DFT results

* TaWS4 (space group P-3m1), +2.4% biaxial strain in the (0001) plane, other dimensions held: PBE+D3(BJ) E_strained − E_unstrained 17.44 meV/atom, average in-plane stress (tensile positive) 6.259 GPa
* cobalt hafnium zirconium silicide Co₆HfZr₂Si₆ (space group C2/m, No. 12), -1.5% uniaxial strain along [100]: PET-OMat-S (machine-learned potential) E_strained − E_unstrained 2.445 meV/atom, uniaxial stress (tension positive) -3.901 GPa
* δ-molybdenum mononitride (space group P6₃mc, No. 186), -2% biaxial strain in the (0001) plane: DFT (PBE) E_strained − E_unstrained 16.53 meV/atom, average in-plane stress (tensile positive) -12.84 GPa
* Pt3Sb (space group I4/mmm), +0.75% shear strain between [100] and [001]: DFT (PBEsol) E_strained − E_unstrained 0.168 meV/atom, shear stress τ 0.418 GPa
* β-dipotassium carbonate (space group C2/c, No. 15), +0.5% uniaxial strain along [010]: r2SCAN meta-GGA E_strained − E_unstrained 0.052 meV/atom, uniaxial stress (tension positive) 0.310 GPa
* NbCoPb (space group F-43m), +1.5% biaxial strain in the (110) plane: PET-OMAD-S (machine-learned potential) E_strained − E_unstrained 5.319 meV/atom, average in-plane stress (tensile positive) 3.081 GPa
* cesium gold selenide CsAuSe (space group Cmcm, No. 63), +3.6% uniaxial strain along [100]: r2SCAN+D3(BJ) E_strained − E_unstrained 5.011 meV/atom, uniaxial stress (tension positive) 1.227 GPa
* WSTe, sheet, +1% biaxial strain in its plane: r2SCAN meta-GGA E_strained − E_unstrained 2.609 meV/atom, average in-plane stress σ_2D (+ tensile, − compressive) 1.401 N/m
* cobalt nickel silicide CoNi₄Si₁₀ (space group R-3m, No. 166), +1.5% uniaxial strain along [0001], other dimensions held: GFN1-xTB (tight binding) E_strained − E_unstrained 1.482 meV/atom, uniaxial stress (tension positive) 1.770 GPa
* ordered GaTe₀.₅Se₀.₅, two-dimensional structure, +4.5% uniaxial strain along a shortest lattice vector: r2SCAN meta-GGA E_strained − E_unstrained 12.53 meV/atom, uniaxial stress as force per unit width (positive for tension) 2.648 N/m
* CuPt-ordered In₀.₅Ga₀.₅Sb (space group R3m, No. 160), +2.4% biaxial strain in the (0001) plane: PET-OMat-S (machine-learned potential) E_strained − E_unstrained 9.605 meV/atom, average in-plane stress (tensile positive) 1.851 GPa
* Ag-Cu-Ni-Sn compound Ag₂Cu₃NiSn₂ (space group Amm2, No. 38), +2% biaxial strain in the (001) plane, other dimensions held: CHGNet 0.3.0 (machine-learned potential) E_strained − E_unstrained 7.924 meV/atom, average in-plane stress (tensile positive) 3.770 GPa